Q: What does PBEsol on HSE06 geometries give for interstitial O in rutile SnO2 in P42/mnm (charge +1, spin 1/2, about C1 symmetry, nucleus: Sn with 6 O at 2.04 to 2.09 Å, 3.41 Å from the atom with the most spin) (remark: the isotropic part lacks core polarization)?
A: The Fermi contact term of the ¹¹⁹Sn hyperfine interaction is -7.09 MHz and the A$_{dip}$(¹¹⁹Sn) (A∥ = A$_{iso}$ + 2A_dip) is -0.76 MHz.